| Formula | Space group | Functional | Result |
|---|---|---|---|
| Ni4CuGa3 | #123 | DFT-r2SCAN | Drude plasma energy ħΩ_p 5.62 eV; root-mean-square Fermi velocity 4.84 ×10⁵ m/s; product of electrical resistivity ρ and carrier mean free path λ 9.27 ×10⁻¹⁶ Ω m²; minimum unscreened plasma frequency 5.16 eV; maximum plasma frequency 6.43 eV; product of resistivity and electron mean free path along the most favourable axis 8.49 ×10⁻¹⁶ Ω m² |
| La2RuPdN | #123 | DFT-r2SCAN | Drude plasma energy ħΩ_p 4.46 eV; root-mean-square Fermi velocity 6.52 ×10⁵ m/s; product of electrical resistivity ρ and carrier mean free path λ 16.6 ×10⁻¹⁶ Ω m²; minimum unscreened plasma frequency 3.48 eV; maximum plasma frequency 5.96 eV; product of resistivity and electron mean free path along the most favourable axis 9.83 ×10⁻¹⁶ Ω m² |
| La2Mg12In7 | #147 | DFT-r2SCAN | Drude plasma energy ħΩ_p 3.05 eV; root-mean-square Fermi velocity 4.79 ×10⁵ m/s; product of electrical resistivity ρ and carrier mean free path λ 26.7 ×10⁻¹⁶ Ω m²; minimum unscreened plasma frequency 2.48 eV; maximum plasma frequency 3.96 eV; product of resistivity and electron mean free path along the most favourable axis 16.9 ×10⁻¹⁶ Ω m² |
| Ni12AgSb3 | #123 | DFT-r2SCAN | Drude plasma energy ħΩ_p 2.26 eV; root-mean-square Fermi velocity 2.27 ×10⁵ m/s; product of electrical resistivity ρ and carrier mean free path λ 25.4 ×10⁻¹⁶ Ω m²; minimum unscreened plasma frequency 1.76 eV; maximum plasma frequency 2.47 eV; product of resistivity and electron mean free path along the most favourable axis 20.4 ×10⁻¹⁶ Ω m² |
| LaYRu | #107 | r2SCAN+rVV10 | Drude plasma energy ħΩ_p 2.42 eV; root-mean-square Fermi velocity 3.56 ×10⁵ m/s; product of electrical resistivity ρ and carrier mean free path λ 32.2 ×10⁻¹⁶ Ω m²; minimum unscreened plasma frequency 2.40 eV; maximum plasma frequency 2.44 eV; product of resistivity and electron mean free path along the most favourable axis 29.2 ×10⁻¹⁶ Ω m² |
| Ba2CoPdO6 | #12 | r2SCAN+U | Drude plasma energy ħΩ_p 0.53 eV; root-mean-square Fermi velocity 0.58 ×10⁵ m/s; product of electrical resistivity ρ and carrier mean free path λ 113 ×10⁻¹⁶ Ω m²; minimum unscreened plasma frequency 0.19 eV; maximum plasma frequency 0.64 eV; product of resistivity and electron mean free path along the most favourable axis 78.5 ×10⁻¹⁶ Ω m² |
| Ca2Ir4ZnAs3 | #115 | DFT-r2SCAN | Drude plasma energy ħΩ_p 3.34 eV; root-mean-square Fermi velocity 4.02 ×10⁵ m/s; product of electrical resistivity ρ and carrier mean free path λ 20.6 ×10⁻¹⁶ Ω m²; minimum unscreened plasma frequency 2.72 eV; maximum plasma frequency 3.61 eV; product of resistivity and electron mean free path along the most favourable axis 18.0 ×10⁻¹⁶ Ω m² |
| ScAgGe | #62 | DFT-r2SCAN | Drude plasma energy ħΩ_p 1.04 eV; root-mean-square Fermi velocity 2.55 ×10⁵ m/s; product of electrical resistivity ρ and carrier mean free path λ 132 ×10⁻¹⁶ Ω m²; minimum unscreened plasma frequency 0.66 eV; maximum plasma frequency 1.46 eV; product of resistivity and electron mean free path along the most favourable axis 73.1 ×10⁻¹⁶ Ω m² |
| Sr2PtAu3Ga4 | #115 | DFT-r2SCAN | Drude plasma energy ħΩ_p 5.03 eV; root-mean-square Fermi velocity 6.76 ×10⁵ m/s; product of electrical resistivity ρ and carrier mean free path λ 13.9 ×10⁻¹⁶ Ω m²; minimum unscreened plasma frequency 3.33 eV; maximum plasma frequency 5.69 eV; product of resistivity and electron mean free path along the most favourable axis 10.6 ×10⁻¹⁶ Ω m² |
| CaYMgAl | P4mm | DFT-r2SCAN | Drude plasma energy ħΩ_p 3.19 eV; root-mean-square Fermi velocity 3.95 ×10⁵ m/s; product of electrical resistivity ρ and carrier mean free path λ 21.2 ×10⁻¹⁶ Ω m² |
| RuPdGa2 | #123 | DFT-r2SCAN | Drude plasma energy ħΩ_p 5.32 eV; root-mean-square Fermi velocity 6.78 ×10⁵ m/s; product of electrical resistivity ρ and carrier mean free path λ 13.8 ×10⁻¹⁶ Ω m²; minimum unscreened plasma frequency 5.18 eV; maximum plasma frequency 5.39 eV; product of resistivity and electron mean free path along the most favourable axis 13.7 ×10⁻¹⁶ Ω m² |
| Ce3Ru4Al12 | #194 | DFT-r2SCAN | Drude plasma energy ħΩ_p 1.35 eV; root-mean-square Fermi velocity 1.73 ×10⁵ m/s; product of electrical resistivity ρ and carrier mean free path λ 61.4 ×10⁻¹⁶ Ω m²; minimum unscreened plasma frequency 0.73 eV; maximum plasma frequency 1.58 eV; product of resistivity and electron mean free path along the most favourable axis 50.0 ×10⁻¹⁶ Ω m² |
| Sr3N2 | #148 | DFT-r2SCAN | Drude plasma energy ħΩ_p 0.29 eV; root-mean-square Fermi velocity 2.01 ×10⁵ m/s; minimum unscreened plasma frequency 0.28 eV; maximum plasma frequency 0.30 eV |
| C36 ThMg2 | - | DFT-r2SCAN | Drude plasma energy ħΩ_p 2.39 eV; root-mean-square Fermi velocity 2.67 ×10⁵ m/s; product of electrical resistivity ρ and carrier mean free path λ 25.6 ×10⁻¹⁶ Ω m²; minimum unscreened plasma frequency 2.26 eV; maximum plasma frequency 2.63 eV; product of resistivity and electron mean free path along the most favourable axis 21.5 ×10⁻¹⁶ Ω m² |
| Y5In2As | I4/mcm | DFT-r2SCAN | Drude plasma energy ħΩ_p 1.77 eV; root-mean-square Fermi velocity 2.34 ×10⁵ m/s; product of electrical resistivity ρ and carrier mean free path λ 40.3 ×10⁻¹⁶ Ω m²; minimum unscreened plasma frequency 1.74 eV; maximum plasma frequency 1.78 eV; product of resistivity and electron mean free path along the most favourable axis 39.6 ×10⁻¹⁶ Ω m² |
| LaPd4Cu2 | #139 | DFT-r2SCAN | Drude plasma energy ħΩ_p 3.92 eV; root-mean-square Fermi velocity 5.18 ×10⁵ m/s; product of electrical resistivity ρ and carrier mean free path λ 17.2 ×10⁻¹⁶ Ω m²; minimum unscreened plasma frequency 3.74 eV; maximum plasma frequency 4.27 eV; product of resistivity and electron mean free path along the most favourable axis 14.3 ×10⁻¹⁶ Ω m² |
| NbVNi2 | #123 | DFT-r2SCAN | Drude plasma energy ħΩ_p 5.91 eV; root-mean-square Fermi velocity 4.27 ×10⁵ m/s; product of electrical resistivity ρ and carrier mean free path λ 6.77 ×10⁻¹⁶ Ω m²; minimum unscreened plasma frequency 5.85 eV; maximum plasma frequency 6.01 eV; product of resistivity and electron mean free path along the most favourable axis 6.59 ×10⁻¹⁶ Ω m² |
| VNi5Ga4 | P4/mmm | DFT-r2SCAN | Drude plasma energy ħΩ_p 4.95 eV; root-mean-square Fermi velocity 4.71 ×10⁵ m/s; product of electrical resistivity ρ and carrier mean free path λ 10.1 ×10⁻¹⁶ Ω m²; minimum unscreened plasma frequency 4.40 eV; maximum plasma frequency 5.21 eV; product of resistivity and electron mean free path along the most favourable axis 8.91 ×10⁻¹⁶ Ω m² |
| Ti4O | Pmmm | DFT-r2SCAN | Drude plasma energy ħΩ_p 2.96 eV; root-mean-square Fermi velocity 2.66 ×10⁵ m/s; product of electrical resistivity ρ and carrier mean free path λ 16.2 ×10⁻¹⁶ Ω m²; minimum unscreened plasma frequency 1.99 eV; maximum plasma frequency 3.76 eV; product of resistivity and electron mean free path along the most favourable axis 10.8 ×10⁻¹⁶ Ω m² |
| CaAg2Zn | #62 | DFT-r2SCAN | Drude plasma energy ħΩ_p 4.71 eV; root-mean-square Fermi velocity 6.39 ×10⁵ m/s; product of electrical resistivity ρ and carrier mean free path λ 15.0 ×10⁻¹⁶ Ω m²; minimum unscreened plasma frequency 3.91 eV; maximum plasma frequency 5.90 eV; product of resistivity and electron mean free path along the most favourable axis 10.2 ×10⁻¹⁶ Ω m² |
| LaPd2In2 | #139 | DFT-r2SCAN | Drude plasma energy ħΩ_p 5.38 eV; root-mean-square Fermi velocity 6.06 ×10⁵ m/s; product of electrical resistivity ρ and carrier mean free path λ 10.8 ×10⁻¹⁶ Ω m²; minimum unscreened plasma frequency 3.72 eV; maximum plasma frequency 6.05 eV; product of resistivity and electron mean free path along the most favourable axis 8.53 ×10⁻¹⁶ Ω m² |
| SrAlGe3 | I4mm | DFT-r2SCAN | Drude plasma energy ħΩ_p 6.20 eV; root-mean-square Fermi velocity 10.9 ×10⁵ m/s; product of electrical resistivity ρ and carrier mean free path λ 15.0 ×10⁻¹⁶ Ω m²; minimum unscreened plasma frequency 1.53 eV; maximum plasma frequency 7.52 eV; product of resistivity and electron mean free path along the most favourable axis 10.3 ×10⁻¹⁶ Ω m² |
| IrPd5 | #187 | DFT-r2SCAN | Drude plasma energy ħΩ_p 5.83 eV; root-mean-square Fermi velocity 3.96 ×10⁵ m/s; product of electrical resistivity ρ and carrier mean free path λ 6.82 ×10⁻¹⁶ Ω m²; minimum unscreened plasma frequency 4.57 eV; maximum plasma frequency 6.36 eV; product of resistivity and electron mean free path along the most favourable axis 5.58 ×10⁻¹⁶ Ω m² |
| Y2NiIrAl | Imm2 | DFT-r2SCAN | Drude plasma energy ħΩ_p 3.97 eV; root-mean-square Fermi velocity 4.01 ×10⁵ m/s; product of electrical resistivity ρ and carrier mean free path λ 13.9 ×10⁻¹⁶ Ω m²; minimum unscreened plasma frequency 2.45 eV; maximum plasma frequency 5.32 eV; product of resistivity and electron mean free path along the most favourable axis 9.50 ×10⁻¹⁶ Ω m² |